Computed values

[DFT-HSE06] Zn4SeS3 (P-43m), interstitial C, an ordered alloy: nearest-neighbour distance dNN of C (neighbour: S), charge +3 = 1.74 angstrom, nearest-neighbour distance dNN of C (neighbour: S), charge +2 = 1.51 angstrom, nearest-neighbour distance dNN of C (neighbour: S), charge +1 = 1.59 angstrom, nearest-neighbour distance dNN of C (neighbour: S), charge 0 = 1.65 angstrom, nearest-neighbour distance dNN of C (neighbour: S), charge -1 = 1.73 angstrom